Simulation summary

Within r²SCAN+rVV10, a top In atom (originally bonded to 6 F) carrying 3 acnac (the surface has 3 F fewer; acnac = 4-iminopent-2-en-2-olate) on InF$_3$(01-12) (1.17 nm² cell) (remark: a state may be metastable; crowded by its periodic images) is found to have a Bader charge of the In atom of 2.17 e, a total Bader charge of the ligands of -1.61 e, an outward displacement of the In atom of 0.28 Å, a length of the In atom's shortest bond to the surface of 2.05 Å and a number of the In atom's remaining bonds to the surface of 3.